| Crystal | Symmetry | System | Method | Cell volume per atom [A^3/atom] |
|---|---|---|---|---|
| LuInCr2O8 | P-3m1 | - | SevenNet-l3i5 (machine-learned potential) | 18 |
| Ge5Si4C | Imm2 | -3% biaxial strain in the (001) plane | MACE-MPA-0 (machine-learned potential) | 19 |